DFT results

[PET-OMAD-S (machine-learned potential)] Al3PN2 in P3m1: single-crystal elastic constant C44 = 62.19 GPa, νH = 0.285, HV (empirical estimate) = 10.28 GPa, longitudinal wave velocity of the polycrystalline aggregate = 8.791 km/s, aggregate shear-wave velocity VS = 4.823 km/s, Debye temperature from elastic wave velocities = 676.7 K
[PET-OMat-S (machine-learned potential)] NbRuAl₂ in #119: Voigt–Reuss–Hill shear modulus = 45.03 GPa, modulus of elasticity (Hill average) = 124.3 GPa, single-crystal elastic constant C11 = 206.9 GPa, single-crystal elastic constant C12 = 179.2 GPa, single-crystal elastic constant C13 = 145.1 GPa, single-crystal elastic constant C33 = 214.4 GPa
[GGA-PBEsol] rocksalt niobium monocarbide: B0 = 322 GPa; vs measured: bulk modulus = 307 GPa (initial value from lattice parameter compression, shock-based marker pressure scale, high-pressure X-ray diffraction)
[GGA-PBEsol] YPtP in F-43m: Voigt–Reuss–Hill shear modulus = 21.27 GPa, modulus of elasticity (Hill average) = 60.28 GPa, single-crystal elastic constant C11 = 167.7 GPa, single-crystal elastic constant C12 = 97.77 GPa, single-crystal elastic constant C44 = 15.06 GPa, νH = 0.417